Formula & Space group & Case & Method & Computed minimum vertical band gap [eV] \\
\hline
BaCaZnAs2 & Cmc21 & - & TM & 0.688 \\
Al$_{2}$GaP$_{2}$Sb & No. 119 & (100) surface, t$_{film}$ = 4.0 Å & HSE06 & 2.005 \\
NaBaAgSnSe4 & I-4 & (100) surface, 11.1 Å film & HSE06 & 2.303 \\
CHf$_{2}$N$_{4}$ & No. 164 & (11$\bar{2}$0) surface, t$_{film}$ = 5.3 Å & optB88-vdW & 1.885 \\
CaGeMg & No. 62 & - & HSEsol+SOC & 0.348 \\
Ga$_{2}$In$_{3}$P$_{3}$Sb$_{2}$ & No. 8 & - & HISS & 0.995 \\
GaIn$_{3}$N$_{6}$Sc$_{2}$ & No. 12 & (100) surface, t$_{film}$ = 9.6 Å & HISS+SOC & 0.773 \\
Sr2YSbO6 & R-3 & (11-20) surface, 8.8 Å film & HISS & 4.700 \\
Mo$_{2}$S$_{4}$Te$_{2}$W & No. 8 & freestanding sheet, 1L & r²SCAN+rVV10 & 1.680 \\
LiCaCoH6 & F-43m & - & HSE06 & 4.510 \\
BiLaTe & No. 62 & - & HSE06 & 0.793 \\
InSeO3F & P21/m & (010) surface, 10.2 Å film & HSE06 & 5.119 \\